Computed values

Within r2SCAN+rVV10, the cubic PtLi<sub>2</sub>Sb (221) surface (space group F-43m) is found to have a specific surface energy of 0.89 J m-2.